DFT results

At the HSE06@PBE level, Ru4GeSi3 [R3] (+2% biaxial strain in the (0001) plane, other dimensions held) (remark: doubtful: the step to a band edge, which was taken from another method's bands, may not hold here) shows a calculated band gap of 0.26 eV.
At the PBE+D3(BJ) level, SrCd2Ag [P4/mmm, tetragonal] (at the lattice parameters of SrIn2Ag) (remark: doubtful) shows a density of states within about 0.2 eV of the Fermi level of 0.474 states/eV per atom.
According to LAK, SnP3 [R-3m] (remark: doubtful: it includes the strain energy of another functional's geometry) has a formation energy of 0.04 eV per atom.
According to PW91, BiIn3O6 [R3, rhombohedral] (+2.4% equibiaxial strain in (11-20), other strain components zero) has an electron effective mass of 1.11 electron masses.
According to PBEsol, CrGaO3 [R32, rhombohedral] (biaxial ε∥ = +2.25%, (0001) plane) has a strain normal to the (0001) plane of -2.244 %.
At the HSE06 level, a 2D sheet of Cd2ZnCl6 shows a calculated band gap of 5.82 eV.
At the PET-OMat-S (machine-learned potential) level, NbW2Re [P4mm] shows a bulk modulus of 275 GPa.
At the r2SCAN level, cubic perovskite lead metagermanate shows a shear modulus (Hill average) of 128.4 GPa, a Young's modulus (Hill average) of 319.2 GPa, an elastic constant C11 of 333.9 GPa, an elastic constant C12 of 143.2 GPa and an elastic constant C44 of 156.8 GPa.